With SG4, we obtain for wurtzite BeO a wavenumber of the lowest-lying optical phonon at the Brillouin zone centre (negative if imaginary) of 322.8 cm-1, a relative permittivity εr (electronic contribution, averaged over directions) of 3.139, a long-wavelength index of refraction (isotropic average) of 1.772 and a signed birefringence (nε − nω) of 0.019. As measured, BeO (P63mc) has an electronic permittivity of 2.95 (wurtzite), a refractive index of 1.724 (at 589 nm) and a size of the birefringence of 0.015 (bromellite, at 589 nm).
Calculations on In3BO3 (P63/m, hexagonal) with DFT (PBEsol) yield a wavenumber of the lowest-lying optical phonon at the Brillouin zone centre (negative if imaginary) of 33.52 cm-1.
Calculations on GaAl2N3 (P-3m1, trigonal) (+3.6% shear strain between [0001] and [1-100]) with r2SCAN meta-GGA yield a wavenumber of the lowest-lying optical phonon at the Brillouin zone centre (negative if imaginary) of 144.0 cm-1, a lattice thermal conductivity at 300 K, averaged over x, y and z of 20.83 W/m-K, an in-plane (⊥ c) lattice thermal conductivity at 300 K of 22.34 W/m-K, a lattice thermal conductivity in the c direction at 300 K of 17.80 W/m-K and a lattice thermal conductivity (κxx + κyy + κzz)/3 at 300 K with one isotope per element of 20.97 W/m-K.
Calculations on KHS (P21/m, monoclinic) (-1.2% biaxial strain in the (001) plane) with r2SCAN meta-GGA yield a wavenumber of the lowest-lying optical phonon at the Brillouin zone centre (negative if imaginary) of 55.17 cm-1, a relative permittivity εr (electronic contribution, averaged over directions) of 2.734 and a long-wavelength index of refraction (isotropic average) of 1.653.
With HSE06 hybrid DFT, we obtain for Al3Pt (Pm-3m, cubic) a wavenumber of the lowest-lying optical phonon at the Brillouin zone centre (negative if imaginary) of 98.60 cm-1.
Calculations on VPd5 (Cmmm, orthorhombic) with SevenNet-l3i5 (machine-learned potential) yield a wavenumber of the lowest-lying optical phonon at the Brillouin zone centre (negative if imaginary) of 93.46 cm-1.
Calculations on stannite Cu2MnSnSe4 (+2% biaxial strain in the (001) plane, other dimensions held) with r2SCAN meta-GGA yield a wavenumber of the lowest-lying optical phonon at the Brillouin zone centre (negative if imaginary) of 58.70 cm-1.
With PET-OMat-S (machine-learned potential), we obtain for Ba4SbAs (P4/mmm) a wavenumber of the lowest-lying optical phonon at the Brillouin zone centre (negative if imaginary) of 38.37 cm-1.
Calculations on MgCN2 (R-3m, rhombohedral) (-2% biaxial strain in the (0001) plane) with DFT (PBEsol) yield a wavenumber of the lowest-lying optical phonon at the Brillouin zone centre (negative if imaginary) of 266.5 cm-1, a relative permittivity εr (electronic contribution, averaged over directions) of 3.401, a long-wavelength index of refraction (isotropic average) of 1.844 and a signed birefringence (nε − nω) of 0.550.
Calculations on Ca2Ge3O8 (C2/m, monoclinic) with DFT (PBEsol) yield a wavenumber of the lowest-lying optical phonon at the Brillouin zone centre (negative if imaginary) of 138.0 cm-1, a relative permittivity εr (electronic contribution, averaged over directions) of 3.687 and a long-wavelength index of refraction (isotropic average) of 1.920.
With DFT (PBEsol), we obtain for Zr4CuSnC2 (P-6m2) a wavenumber of the lowest-lying optical phonon at the Brillouin zone centre (negative if imaginary) of 46.29 cm-1.
Calculations on Ac2O3 (P-3m1) (at 4 GPa) with HSE06 hybrid DFT yield a wavenumber of the lowest-lying optical phonon at the Brillouin zone centre (negative if imaginary) of 84.28 cm-1.
With r2SCAN meta-GGA, we obtain for MoNi5 (Cmmm, orthorhombic) (at 8 GPa) a wavenumber of the lowest-lying optical phonon at the Brillouin zone centre (negative if imaginary) of 177.8 cm-1.
Calculations on SrCuGe3 (I4mm, tetragonal) with r2SCAN meta-GGA yield a wavenumber of the lowest-lying optical phonon at the Brillouin zone centre (negative if imaginary) of 98.06 cm-1.
With rigid-ion Morse (force field), we obtain for ZrSi2O6 (P-31m, trigonal) a wavenumber of the lowest-lying optical phonon at the Brillouin zone centre (negative if imaginary) of 191.6 cm-1.
Calculations on GaAlS3 (Cc, monoclinic) with PET-OMat-S (machine-learned potential) yield a wavenumber of the lowest-lying optical phonon at the Brillouin zone centre (negative if imaginary) of 86.64 cm-1.